Compound  Space group  Case  Theory  Remark  Electron affinity [eV]  lab value
matlockite (PbFCl)  P4/nmm  (100) surface, film 6.1 angstroms in thickness  HSE06@PBE  -  2.63  -
zincblende Si0.5Ge0.5  -  (110) surface, film thickness: 4.0 Å, termination: H  PBE  -  2.88  -
GeSc2SeTe3  Imm2  (010) surface, film 5.7 angstroms in thickness  PBEsol  -  4.12  -
Cr2AsPS8  -  2D slab  r2SCAN  -  5.33  -
TlVC2  R3m  (11-20) surface, film 7.0 angstroms in thickness  PBE  -  3.51  -
potassium telluride  Fm-3m  (111) surface, film 19.0 angstroms in thickness  r2SCAN  -  1.11  -
Bi2InSbS2Te4  -  2D slab  PBE  doubtful  4.42  -
rock-salt PbSe  Fm-3m  (110) surface, 13.2 Å film  HSE06  -  3.58  PbSe (Fm-3m): electron affinity = 4.2 eV
lead bromide  P63mc  2D slab, 2 ML  rVV10  -  4.53  -
ordered GeSe0.75S0.25  -  2D slab  PBE  -  3.19  -
ordered Mg0.6Cd0.4O  Immm  (010) surface, film 4.4 angstroms in thickness  PBE  -  3.38  -
In2GaAlSb4  Cm  (010) surface, film 6.8 angstroms in thickness  r2SCAN  -  4.52  -